Compound  Space group  Case  Functional  Remark  Result  measured
9R-BaRuO3  R-3m  (10-11) surface  r2SCAN meta-GGA  -  surface energy per unit area 0.84 J m-2  -
ScGeTaN4  P41  -  r2SCAN meta-GGA  -  crystal density 7.27 g/cm3; energy above the convex hull of competing phases 111 meV atom⁻¹; atomization energy per atom 6.05 eV/atom  -
BCuO2  I-4m2  -  r2SCAN+U  -  magnetization M 0.00 μB per atom  -
AgBaCuSiTe4  I-4  (0 0 1)-oriented surface  r2SCAN meta-GGA  perhaps lowered by a distortion  surface energy per unit area 0.40 J m-2  -
Cd2RuSb  P42/mnm  -  r2SCAN meta-GGA  -  G-modulus 43 GPa; Young's modulus 110 GPa  -
In2Se2Te  I41md  (1 0 0)-oriented surface  r2SCAN+rVV10  -  surface energy per unit area 0.49 J m-2  -
post-perovskite diiron trioxide  -  -  r2SCAN+U  -  magnetization M 0.00 μB per atom  Fe2O3 (γ, defect spinel, Fd-3m): saturation moment per atom 0.5 μB
defect chalcopyrite HgGa2Se4  I-4  (100) surface  r2SCAN+rVV10  -  surface energy per unit area 0.55 J m-2  -